[a mean-field microkinetic model on rev-vdW-DF2 (worse than guessing on published processes)] Mo deposition on an Mo(110) substrate by thermal ALD with sequential exposures to MoCl4 and then NH3, doses: 10 Pa for 2 s then 100 Pa for 10 s, with 5 s purges (remark: this model missed its lab check; no growth of Mo, with solid MoN favoured; that may be false, as this functional puts deposition too far uphill): net Mo atom uptake per ALD cycle at 100 °C = 0.00 atoms/nm², net Mo atom uptake per ALD cycle at 200 °C = 0.00 atoms/nm², net Mo atom uptake per ALD cycle at 300 °C = 0.00 atoms/nm², net Mo atom uptake per ALD cycle at 400 °C = 0.00 atoms/nm²